Calculated properties

Task: estimate the r2SCAN+rVV10 result for Pt(100) (Fm-3m)/SrHfO3(010) (Pnma) (remark: this method failed a lab check: work of separation).
Answer: ideal work of separation (W_sep) 2.01 J/m²